| crystal | case | theory | remark | transition level above valence band of Al0.25Ga0.75N (0/-1) [eV] |
|---|---|---|---|---|
| V_N–O pair near the Al2O3/Al0.25Ga0.75N(0001) heterointerface | 1.5 Å deep in Al0.25Ga0.75N, interface 1, Ga-face (0001) Al0.25Ga0.75N/Al2O3 | TASK | one site in one model; a metastable level in HSE06; the same calculation in HSE06 missed its lab check | 3.17 |